Simulation summary

NbPtTi2 [Fm-3m] | HSE06 | lowest zone-center optical phonon frequency (negative if imaginary) 166.8 cm⁻¹
Ga2MnOS3 [P1] | HSE06 (remark: doubtful: two programs disagree under PBEsol) | max. atomic spin moment ms 4.246 μB